Task: estimate the DFT (PBEsol) result for S at the O position (SO) (site 5 of 5) in orthorhombic lead(II) zirconate (substituted fraction x = 1/24).
Answer: substitution energy E$_{sub}$ 2.92 eV

Task: estimate the hybrid DFT (HSE06) result for Nb at the Ti position (NbTi) in Ti$_{2}$Zr$_{3}$Sb$_{3}$ in P6$_{3}$/mcm, No. 193 (substituted fraction x = 1/8) (remark: doubtful: it includes the strain energy of another functional's geometry).
Answer: substitution energy E$_{sub}$ 0.38 eV

Q: What does LDA+SOC give for Na at the Mg position (NaMg) in hexagonal magnesium diboride (substituted fraction x = 1/8)?
A: The substitution energy E$_{sub}$ is 1.71 eV.

Task: estimate the DFT (r2SCAN) result for Br at the Te position (BrTe) in chalcopyrite silver indium ditelluride (substituted fraction x = 1/16).
Answer: substitution energy E$_{sub}$ 0.38 eV

Task: estimate the MACE-MPA-0 (machine-learned potential) result for Pd at the Cu position (PdCu) (site 3 of 5) in InCu$_{10}$La in Pmmm, No. 47 (substituted fraction x = 1/20).
Answer: substitution energy E$_{sub}$ -0.67 eV

Q: What does r2SCAN+SOC give for Na at the Hf position (NaHf) in HfCo$_{2}$Si$_{2}$ in I4/mmm, No. 139 (substituted fraction x = 1/5)?
A: The substitution energy E$_{sub}$ is 2.64 eV.

Q: What does rVV10 give for As substituting for Bi (site 1 of 3) in Bi3SbSe3Te3 in Cm (1 in 12)?
A: The substitution energy E$_{sub}$ is 0.66 eV.

Q: What does hybrid DFT (HSE06) give for Be at the Mg position (BeMg) in magnesium orthogermanate in Fd$\bar{3}$m, No. 227 (substituted fraction x = 1/8) (remark: doubtful: it includes the strain energy of another functional's geometry)?
A: The substitution energy E$_{sub}$ is 1.51 eV.